{"compound": "monoclinic CrCuTe4", "space_group": "P2/m", "system": "fixed CrAuTe4 cell", "method": "DFT-PBEsol", "magnetic moment [μ_B/atom]": 0.44}
{"compound": "tetragonal KTlH2Br4", "space_group": "I422", "method": "vdW-DF2", "enthalpy of formation [eV per atom]": -1.05}
{"compound": "rhombohedral PtAl4", "space_group": "R-3m", "method": "SevenNet-l3i5 (machine-learned potential)", "atomic volume [A^3/atom]": 15.8}
{"compound": "Zn6S2TeSe3", "space_group": "P1", "system": "+1.5% uniaxial strain along [001]", "method": "DD-RSH-CAM", "calculated direct band gap [eV]": 2.897}